Calculated properties

When Ti3Ni4 (I4/mmm) is calculated with RPA@PBEsol (remark: doubtful: it includes the strain energy of another functional's geometry), the energy of formation is -0.3 eV/atom.
When tetragonal Fe$_{2}$Ni$_{12}$AlGa (I4/mmm) is calculated with DFT (PBEsol), the energy of formation is -0.2 eV/atom.
We ran DFT (PBEsol) on monoclinic WMoCr$_{2}$C$_{2}$ (Pm) and found that its energy of formation is -0.1 eV/atom.
We ran DFT (PBEsol) on tetragonal BeHgSn$_{2}$As$_{4}$ (I$\bar{4}$) and found that its energy of formation is -0.1 eV/atom.
When trigonal WNb$_{3}$S$_{4}$Se$_{2}$Te$_{2}$ (P3m1) is calculated with rev-vdW-DF2, the energy of formation is -0.8 eV/atom.
When monoclinic HfPtSSe$_{3}$ (Pm) is calculated with DFT-LDA (remark: doubtful: it includes the strain energy of another functional's geometry), the energy of formation is -0.9 eV/atom.
We ran MACE-MPA-0 (machine-learned potential) on tetragonal Nb$_{3}$In (P4/mmm) and found that its energy of formation is 0.0 eV/atom.
When IrYF6 (R-3) is calculated with BLYP, the energy of formation is -2.9 eV/atom.
When tetragonal Hf$_{3}$Ti$_{3}$Ni$_{4}$Zn$_{2}$ (I4/mmm) (I4/mmm order with 78% unlike pairs) is calculated with r2SCAN meta-GGA, the energy of formation is -0.3 eV/atom.
When monoclinic Pd$_{2}$CoSn$_{4}$ (C2/m) is calculated with optPBE-vdW, the energy of formation is -0.2 eV/atom.
When tetragonal Co$_{5}$PtNi$_{2}$ (I4/mmm) is calculated with r2SCAN meta-GGA, the energy of formation is 0.0 eV/atom.
When tetragonal HfZr$_{4}$C$_{4}$As (I4/mmm) is calculated with DFT (PBEsol), the energy of formation is -0.8 eV/atom.